Computed values

compound; system; functional; remark; log10 of the reaction probability per collision from the gas (300 °C, if the layer doesn't block it)
reaction MoH2Cp2* → MoH2(Cp)* + (Cp)* on Mo(110) precovered with 11.4 H per nm²; 1.75 nm² of surface per periodic cell; harmonic transition-state theory on RPBE//rev-vdW-DF2; may be too fast, as any rise to the separated fragments isn't counted; 0.0
decomposition of surface-bound RuO₃ to surface-bound RuO₂ and O on Ru(0001) already carrying 9.8 O adatoms per nm²; 1.02 nm² of surface per periodic cell; harmonic transition-state theory on RPBE//rev-vdW-DF2; any barrier to entering the layer is left out; 0.0